* CsCl-type TiAl: TPSS N(E) within ~0.2 eV of EF 1.084 states/eV per atom, mean Fermi velocity ⟨vF⟩ 2.827 10⁵ m/s
* B20 NiSi (P213): SCAN N(E) within ~0.2 eV of EF 0.325 states/eV per atom
* trigonal MgCdZn₂S₄ (P3m1), 40% unlike-species pairs, P3m1 ordering: r2SCAN meta-GGA lattice parameter along the a axis 3.936 Å, unit-cell parameter c 12.96 Å, density 3.779 g cm⁻³, average nearest-neighbor distance 2.376 Å
* In2GaAsSb2 (Imm2), +2.25% uniaxial strain along [010], other dimensions held: DFT (PBE) E_strain 3.825 meV per atom, σ (uniaxial, tension positive) 1.710 GPa
* rhombohedral Al₇P₂As₅ (R3m): DFT-LDA (remark: doubtful: it includes the strain energy of another functional's geometry) heat of formation -0.5 eV/atom
* cubic PbSb (Fm-3m): WC (remark: doubtful: the k-mesh, or the interpolation on it, may be too coarse) N(E) within ~0.2 eV of EF 0.666 states/eV per atom, mean Fermi velocity ⟨vF⟩ 11.98 10⁵ m/s
* rhombohedral SbInSeTe₂ (R3m): PBE+D3(BJ) heat of formation -0.3 eV/atom
* orthorhombic InOF (Fddd), +2.25% shear, axes [100] and [010]: DFT (PBEsol) average nearest-neighbor distance 2.141 Å, minimum distance from F to its nearest neighbors 2.132 Å, longest F–neighbour distance in the first coordination sphere 2.143 Å
* monoclinic WMo₂S₄Se₂ (Cm), ε_[010] = +0.75%, uniaxial: DFT-LDA calculated direct band gap 1.255 eV
* MgHgTe2 (R3m): DFT (PBEsol) heat of formation -0.5 eV/atom
* monoclinic TiSnS₂Se₂ (Pm): PBE+D3(BJ) volume per atom 22 Å3/atom
* rhombohedral SnSi₄C₅ (R3m), under uniaxial strain of +1.6% in the [0001] direction, other dimensions fixed: DFT (PBE) reciprocal of the direction-averaged inverse hole effective mass 0.596 m₀, E_strain 4.222 meV per atom, σ (uniaxial, tension positive) 7.302 GPa
* tetragonal Rb₂ScAgBr₆ (I4/mmm): TPSS calculated energy gap 2.9 eV
* monoclinic TaNb₃P₄ (C2), ε_[100] = +2.25%, uniaxial: r2SCAN meta-GGA E_strain 9.192 meV per atom, σ (uniaxial, tension positive) 8.258 GPa
* rhombohedral SrFe₂HfO₆ (R32): DFT (PBE) N(E) within ~0.2 eV of EF 0.455 states/eV per atom, spin polarization ratio near the Fermi energy -63.34 %, largest on-site spin moment 2.781 μ_B
* orthorhombic ZrSi₂O₆ (C222), at a pressure of 8 GPa: DFT (PBEsol) volume per atom 16 Å3/atom